| Crystal | Case | Functional | Remark | Result |
|---|---|---|---|---|
| bare cubic TaN(100), distorted | reaction HfCpCl3 → C5H4Cl3Hf* + H* (by C-H scission, on the surface's metal atoms; HfCpCl3 = trichloro(cyclopentadienyl)hafnium), 1.54 nm² cell | rev-vdW-DF2//r2SCAN+rVV10 | r2SCAN+rVV10 missed its lab check on barriers; its electronic state is in doubt; the ideal slab's distortion is peculiar to this cell | activation barrier (from the adsorbed state) 1.12 eV |
| methylated amorphous SiO$_{2}$ as a model for SiOCH, with 2.8 Si–CH$_{3}$ nm⁻² and 1.4 OH nm⁻² | reaction OH* + Si(OH)(OtBu)3 → C12H27O4Si* + H2O (Si(OH)(OtBu)3 = tris(tert-butoxy)(hydroxy)silane) at a full inhibitor layer of (dimethylamino)trimethylsilane (bound by SiMe3(NMe2) + H* → SiC3H9* + C2H7N; 0.7 per nm²), in-plane cell area 1.45 nm², pressure of the gas 10 Pa | transition-state theory on ωB97M-V//r2SCAN+rVV10 | not checked against measurements; one patch of a glass that a learned potential made; the slab may have a lower form; with estimated vibrations | log10 of the net rate per site in s⁻¹, ignoring competing reactions (150 °C) -13.6; log10 of the net rate per site in s⁻¹, ignoring competing reactions (250 °C) -11.7; log10 of the net rate per site in s⁻¹, ignoring competing reactions (350 °C) -10.4 |
| clean (110) facet of Mo | reaction C8H20NSi* → CH2* + C7H18NSi* at a full inhibitor layer of butyl(dimethylamino)dimethylsilane (bound by SiMe2(nBu)(NMe2) → SiC8H20N* + ½ H2; 2.0 per nm²), slab cell with a surface area of 1.54 nm² | RPBE//r2SCAN+rVV10 | r2SCAN+rVV10 missed its lab check on layers' densities and losses; the products may lie far above their lowest places | reaction energy (to the adsorbed products) 0.20 eV |
| clean (111) facet of Rh | MoO2Cl2 adsorbed on a full inhibitor layer of aniline (bound by aniline → C6H6N* + ½ H2; 3.0 per nm²), slab cell with a surface area of 0.99 nm² | transition-state theory on r2SCAN+rVV10 | not checked against measurements; r2SCAN+rVV10's magnetism here may be an artefact; with estimated vibrations | Arrhenius activation energy of molecular desorption (400 °C) 0.96 eV; log10 of the prefactor of molecular desorption in s⁻¹ (400 °C) 17.1; log10 of the rate constant of molecular desorption in s⁻¹ (250 °C) 7.7; log10 of the rate constant of molecular desorption in s⁻¹ (400 °C) 9.8; log10 of the rate constant of molecular desorption in s⁻¹ (550 °C) 11.1 |
| a-Al$_{2}$O$_{3}$ (7.2 OH/nm²) | reaction O-[C4H12NSi]* + MoO2(acac)2 → O-MoO(acac)2(O[C4H12NSi])* (MoO2(acac)2 = bis(acetylacetonato)dioxomolybdenum) at a full inhibitor layer of bis(dimethylamino)dimethylsilane (bound by SiMe2(NMe2)2 + H* → SiC4H12N* + C2H7N; 1.8 per nm²), in-plane cell area 1.11 nm², pressure of the gas 10 Pa | transition-state theory on HSE06-D3(BJ)//r2SCAN+rVV10 | not checked against measurements; crowded by its periodic images; one patch of a glass that a learned potential made; the slab has a lower form; with estimated vibrations | log10 of the net rate per site in s⁻¹, ignoring competing reactions (150 °C) -30.6; log10 of the net rate per site in s⁻¹, ignoring competing reactions (250 °C) -25.6; log10 of the net rate per site in s⁻¹, ignoring competing reactions (350 °C) -22.3 |
| clean (110)-oriented NiAl surface | reaction Hf(MeCp)2Me(OMe) → Hf(MeCp)2Me* + OMe* (Hf(MeCp)2Me(OMe) = methoxo(methyl)bis(methylcyclopentadienyl)hafnium), in-plane cell area 0.92 nm², pressure of the gas 10 Pa | transition-state theory on optB88-vdW//r2SCAN+rVV10 | r2SCAN+rVV10 missed its lab check on sticking probabilities; a lower path may exist; crowded by its periodic images; with estimated vibrations | log10 of the rate constant of the reaction from the adsorbed state in s⁻¹ (250 °C) 0.7 |
| clean (0001) facet of Ru | reaction [C6H6N]* + Hf(MeCp)2Me2 → Me* + [C6H6N]Hf(MeCp)2Me* (Hf(MeCp)2Me2 = dimethylbis(methylcyclopentadienyl)hafnium) at a full inhibitor layer of aniline (bound by aniline → C6H6N* + ½ H2; 1.9 per nm²), slab cell with a surface area of 1.57 nm² | r2SCAN+rVV10 | an unconfirmed saddle | Bader charge of the reacting Ru atom at the transition state 0.09 e; Bader charge of the reacting N atom at the transition state -1.17 e; Bader charge of the reacting Hf atom at the transition state 2.17 e; Bader charge of the reacting C atom at the transition state -0.49 e |
| bare β-Mo2N(001) | reaction SiMe3(NMe2) → C5H14NSi* + H* (by C-H scission, on the surface's metal atoms; SiMe3(NMe2) = (dimethylamino)trimethylsilane), in-plane cell area 1.44 nm², pressure of the gas 10 Pa | transition-state theory on optB88-vdW//r2SCAN+rVV10 | r2SCAN+rVV10 missed its lab check on sticking probabilities; assumes that the H is carried off; its electronic state is in doubt; r2SCAN+rVV10's magnetism here may be an artefact; the slab has a lower form | log10 of the net rate per site in s⁻¹, ignoring competing reactions (150 °C) 4.4; log10 of the net rate per site in s⁻¹, ignoring competing reactions (250 °C) 4.3; log10 of the net rate per site in s⁻¹, ignoring competing reactions (350 °C) 3.9; log10 of the net rate per site in s⁻¹, ignoring competing reactions (450 °C) 3.1 |
| bare W(110) | reaction WF6 → WF5* + F* at a full inhibitor layer of bis(dimethylamino)dimethylsilane (bound by SiMe2(NMe2)2 → SiC4H12N* + C2H6N*; 1.3 per nm²), less one molecule per cell,, 1.48 nm² cell | optB88-vdW//r2SCAN+rVV10 | not checked against measurements | transition-state energy (relative to the separated reactants) -2.08 eV; activation barrier (from the adsorbed state) 0.40 eV; shift of the transition-state energy by the inhibitor (inhibited less uninhibited surface, each at its best site) -0.43 eV |
| bare Cu(111) | reaction Ru(EtCp)2 → C14H17Ru* + H* (by C-H scission; Ru(EtCp)2 = bis(ethylcyclopentadienyl)ruthenium) at a full inhibitor layer of 1-hexene (bound by BuCHCH2 → C6H11* + ½ H2; 2.7 per nm²), less one molecule per cell,, 1.48 nm² cell | r2SCAN+rVV10 | an unconfirmed saddle | Bader charge of the reacting C atom at the transition state -0.29 e; Bader charge of the reacting H atom at the transition state -0.06 e |
| hydroxylated rutile SnO2(110), with 4.7 terminal OH and 4.7 bridging OH per nm² | tetrakis(dimethylamido)hafnium adsorbed, 1.29 nm² cell, gas at 10 Pa | transition-state theory on HSE06-D3(BJ)//r2SCAN+rVV10 | not checked against measurements; a lower, reacted state exists; an electron probably moves on adsorption; its electronic state is in doubt; sensitive to the slab's thickness | log10 of the equilibrium fractional coverage by the intact molecule, ignoring reactions (250 °C) -8.9 |
| amorphous MoO$_{3}$ with 4.1 OH/nm² (model of the native oxide on Mo) | reaction Ru(EtCp)2 → C14H17Ru* + H* (by C-H scission; Ru(EtCp)2 = bis(ethylcyclopentadienyl)ruthenium) at a full inhibitor layer of pyridine (bound by pyridine → C5H4N* + H*; 2.0 per nm²), less one molecule per cell,, slab cell with a surface area of 1.46 nm² | r2SCAN+rVV10 | not checked against measurements; an unconfirmed saddle; its electronic state is in doubt; one patch of a glass that a learned potential made | transition-state energy (relative to the separated reactants) 1.22 eV; activation barrier (from the adsorbed state) 2.20 eV; shift of the transition-state energy by the inhibitor (inhibited less uninhibited surface, each at its best site) 1.16 eV |
| a-HfO$_{2}$ (6.7 OH/nm²) | reaction O-H* + Hf(MeCp)2Me2 → O-Hf(MeCp)Me2* + MeCpH (Hf(MeCp)2Me2 = dimethylbis(methylcyclopentadienyl)hafnium) at a full inhibitor layer of acetylacetone (enol) (bound by Hacac + OH* → C5H7O2* + H2O; 3.3 per nm²), in-plane cell area 1.19 nm², pressure of the gas 10 Pa | transition-state theory on optB88-vdW//r2SCAN+rVV10 | not checked against measurements; from a constrained structure, not a true saddle; one patch of a glass that a learned potential made; with estimated vibrations | log10 of the rate constant of the reaction from the adsorbed state in s⁻¹ (250 °C) -33.9 |
| bare WC(0001), ending in W | reaction [C6H5N]H* + Hf(NMe2)4 → [C6H5N]Hf(NMe2)3* + HNMe2 (Hf(NMe2)4 = tetrakis(dimethylamido)hafnium) at a full inhibitor layer of aniline (bound by aniline → C6H6N* + ½ H2; 3.4 per nm²), 0.88 nm² cell, gas at 10 Pa | transition-state theory on optB88-vdW//r2SCAN+rVV10 | not checked against measurements; the layer has a lower form; with estimated vibrations | log10 of the reverse rate constant in s⁻¹ (250 °C) 3.8; Arrhenius activation energy of desorption of the gaseous product (250 °C) 1.06 eV; log10 of the rate constant of desorption of the gaseous product in s⁻¹ (250 °C) 8.2; log10 of the reaction probability per collision (250 °C) -1.7 |
| disordered RuO2 layer on Ru(0001), with 3.8 OH per nm² (a model of ruthenium's native oxide) | reaction O-H* + Zr(NMe2)4 → O-Zr(NMe2)3* + HNMe2 (Zr(NMe2)4 = tetrakis(dimethylamido)zirconium), 1.57 nm² cell | r2SCAN+rVV10 | this method missed its lab check on barriers; one patch of a glass that a learned potential made | transition-state energy (relative to the separated reactants) -3.73 eV |
| 4H-SiC(0001) slab with every top-layer silicon atom terminated by one OH group | (cyclopentadienyl)tris(dimethylamido)hafnium adsorbed, in-plane cell area 0.98 nm², pressure of the gas 10 Pa | transition-state theory on rev-vdW-DF2//r2SCAN+rVV10 | not checked against measurements; on the hexagonally stacked one of this polytype's two terraces | log10 of the equilibrium fractional coverage by the intact molecule, ignoring reactions (250 °C) -10.0 |
| clean (111) facet of Pt | H2O adsorbed on a full inhibitor layer of butanethiol (bound by BuSH → C4H9S* + ½ H2; 5.4 per nm²), in-plane cell area 1.67 nm², pressure of the gas 10 Pa | transition-state theory on optB88-vdW//r2SCAN+rVV10 | r2SCAN+rVV10 missed its lab check on layers' densities and losses; the reference surface relaxed to a lower form | log10 of the equilibrium fractional coverage by the intact molecule, ignoring reactions (250 °C) -9.8 |
| Cl/Si(100)-(2×1) at one Cl per dimer atom | reaction SnCl4 → SnCl3* + Cl* (opening one of the surface's Si-Si bonds), slab cell with a surface area of 1.18 nm² | rev-vdW-DF2//r2SCAN+rVV10 | r2SCAN+rVV10 missed its lab check on barriers; an approximate top, which may be no true saddle; its electronic state is in doubt | activation barrier (from the adsorbed state) 1.77 eV; transition-state energy (relative to the separated reactants) 1.48 eV |
| clean (100)-oriented TiN surface | reaction [C4H9S]* + RuCpEt(CO)2 → [C4H9S]Ru(C5H5)Et(CO)* + CO (RuCpEt(CO)2 = dicarbonyl(cyclopentadienyl)(ethyl)ruthenium) at a full inhibitor layer of butanethiol (bound by BuSH → C4H9S* + ½ H2; 5.6 per nm²), less one molecule per cell,, in-plane cell area 1.78 nm², pressure of the gas 10 Pa | transition-state theory on optB88-vdW//r2SCAN+rVV10 | not checked against measurements; a higher saddle may lie on the way; from a constrained structure, not a true saddle; its electronic state is in doubt; the reference layer relaxed to a lower form; with estimated vibrations | Arrhenius activation energy of the reaction from the adsorbed state (250 °C) 3.19 eV; log10 of the rate constant of the reaction from the adsorbed state in s⁻¹ (250 °C) -18.8 |
| clean (110) facet of Ta | bis(ethylcyclopentadienyl)ruthenium adsorbed on a full inhibitor layer of aniline (bound by aniline → C6H6N* + ½ H2; 2.4 per nm²), less one molecule per cell,, slab cell with a surface area of 1.23 nm² | transition-state theory on rev-vdW-DF2//r2SCAN+rVV10 | not checked against measurements; with estimated vibrations | Arrhenius activation energy of molecular desorption (250 °C) 2.17 eV; log10 of the rate constant of molecular desorption in s⁻¹ (150 °C) -7.9; log10 of the rate constant of molecular desorption in s⁻¹ (250 °C) -2.9; log10 of the rate constant of molecular desorption in s⁻¹ (350 °C) 0.4 |
| a-WO$_{3}$ surface (4.1 OH nm⁻²) representing the native oxide of tungsten | reaction O-H* + HfCl4 → O-HfCl3* + HCl at a full inhibitor layer of butylphosphonic acid (bound by BuPO3H2 + OH* → PC4H10O3* + H2O; 1.4 per nm²), less one molecule per cell,, in-plane cell area 1.46 nm², pressure of the gas 10 Pa | transition-state theory on optB88-vdW//r2SCAN+rVV10 | not checked against measurements; one patch of a glass that a learned potential made; with estimated vibrations | log10 of the rate constant of the reaction from the adsorbed state in s⁻¹ (250 °C) 8.6 |
| (0001)-oriented wurtzite ZnO with a hydroxyl-terminated surface carrying 5.6 bridged OH groups/nm² | bis(ethylcyclopentadienyl)ruthenium adsorbed, slab cell with a surface area of 1.08 nm² | transition-state theory on r2SCAN+rVV10 | not checked against measurements; the polar slab has an unscreened field | Arrhenius activation energy of molecular desorption (250 °C) 1.06 eV; log10 of the prefactor of molecular desorption in s⁻¹ (250 °C) 17.7; log10 of the rate constant of molecular desorption in s⁻¹ (150 °C) 5.0; log10 of the rate constant of molecular desorption in s⁻¹ (250 °C) 7.5; log10 of the rate constant of molecular desorption in s⁻¹ (350 °C) 9.1; log10 of the rate constant of molecular desorption in s⁻¹ (450 °C) 10.2 |
| Co(0001) with 1 ML of H in fcc hollow sites | bis(ethylcyclopentadienyl)ruthenium adsorbed, slab cell with a surface area of 0.84 nm² | r2SCAN+rVV10 | crowded by its periodic images | change in the cell's dipole moment on adsorption (positive if its positive end points outward) 0.20 e Å; change in work function on adsorption -0.42 eV; zero-point correction to the adsorption energy -0.01 eV; harmonic entropy of adsorption (250 °C, 1 bar) -175 J/(mol K) |
| GaN(0001) with every outermost Ga atom capped, 75% by OH and 25% by H$_{2}$O | Mo(CO)6 adsorbed, slab cell with a surface area of 1.05 nm² | transition-state theory on r2SCAN+rVV10 | not checked against measurements; the polar slab has an unscreened field; the slab has a lower form | log10 of the rate constant of molecular desorption in s⁻¹ (150 °C) 12.7 |